At the MS-PBEl level, Ta on the Cd site (Ta_Cd) in wurtz-stannite CdCu2SiS4 (sublattice concentration 1/4) shows a net spin moment of the cell of 1 μB and a largest spin moment on one atom of 0.640 μB.
According to PBEsol, Ge on the Ga site (Ge_Ga) in GaIn2P3 (No. 31) (sublattice concentration 1/4) (remark: doubtful) has a substitution energy of 1.23 eV.